Crystal & Symmetry & Theory & Voigt–Reuss–Hill shear modulus [GPa] & VRH-averaged elastic modulus E [GPa] & c11 [GPa] & c12 [GPa] & c13 [GPa] & c33 [GPa] \\
\hline
rhombohedral In2Sc2AlN5 & R3m & PET-OMat-S (machine-learned potential) & 111.9 & 279.9 & 354.4 & 123.2 & 84.92 & 389.3 \\